Computed values

| Compound | Symmetry | Case | Functional | Remark | Result |
|---|---|---|---|---|---|
| adsorbate-free W(110) | - | Sn atom (bonded to 4 W of the surface) of reacted SnCl4 (split into Sn (on W) and 4 × Cl (on W)), adsorbed at an areal density of 0.88/nm² | r2SCAN+rVV10 | other products may be lower | shortest adsorbate–surface Sn–W distance 2.73 Å; longest adsorbate–surface Sn–W bond 3.14 Å; perpendicular height above the outermost heavy atom of the adsorbate-free substrate 2.3 Å |
| OsSi | Pm-3m | freestanding [110]-oriented nanowire, 0.56 nm in diameter,, 8 atoms/cell, cell formula Os4Si4 | r²SCAN | magnetic here, unlike the bulk, perhaps spuriously | g(E_F), electronic density of states per atom at the Fermi level 0.362 states/(eV atom) |
| SiO2 | P41212 | α-cristobalite structure, in tension along [100], other stresses relaxed | HSE06 on r2SCAN geometries | on a coarse k-mesh that may miss the band edges | E_g at the highest stress reached with r2SCAN 3.18 eV |
| GaSb | F-43m | constant hydrostatic P = 8 GPa, tension ∥ [111], other σ_ij relaxed, σ and ε referenced to the state under P alone | RPBE | - | σ_true at 1% tensile strain 1.07 GPa; σ_true at 2.5% tensile strain 2.66 GPa; σ_true at 5% tensile strain 5.26 GPa; σ_true at 7.5% tensile strain 7.68 GPa; σ_true at 10% tensile strain 9.83 GPa; σ_true at 12.5% tensile strain 11.7 GPa |
| amorphous In-Ga-Zn oxide (In:Ga:Zn = 4:1:1) | - | O atom (neighbours In at 2.18 Å (which has 5 O), In at 2.26 Å (5 O), In at 2.31 Å (6 O), In at 2.35 Å (5 O); 2.15 Å from the defect) at an O vacancy (charge +2; the missing O was bonded to 2 In and 1 Zn; nearest metals Zn at 1.9 Å, In at 1.9 Å, In at 2.3 Å, In at 3.1 Å and In at 3.2 Å), 1 eV broadening, energy scale calibrated to ZnO's measured peak | r2SCAN with a full core hole | not checked against measurements; a learned potential made the glass | oxygen K-edge photoabsorption cross section at peak 1 of 2 1.17 Mb; O K-edge absorption cross section at the 2nd of 2 peaks 0.79 Mb |
| wurtzite GaN | P63mc | Pd on Ga's site, charge 0, spin 3/2, about C3v symmetry, nucleus: Ga with 4 N at 1.93 to 1.95 Å, 3.21 Å from the atom with the most spin, mean of 6 alike | HSE06 | - | ⁶⁹Ga quadrupole coupling constant -4.29 MHz; asymmetry parameter η 0.17; local spin population from Voronoi analysis 0.005 electrons; site-projected net spin of s character (PAW sphere) -0.001 electrons; p-orbital spin population in the atom's PAW sphere -0.002 electrons; N_d↑ − N_d↓ in the atom's PAW sphere 0.007 electrons |
| the gas-phase dissociative ionization e⁻ + SeCl(NEt2) → SeCl + NEt2⁺ (rearranged) + 2 e⁻ | - | - | CCSD(T)//ωB97X-D3(BJ) | not checked against measurements | reaction threshold energy from thermochemistry at 0 K 7.50 eV |
| monoclinic HfO2 | P21/c | Ti on Hf's site next to interstitial F, charge -2, spin 1/2, about C1 symmetry | PBEsol on HSE06 geometries | - | spin population summed over all F atoms 0.01 electrons; spin population summed over all Hf atoms 0.06 electrons; spin population summed over all O atoms 0.11 electrons; spin population summed over all Ti atoms 0.82 electrons |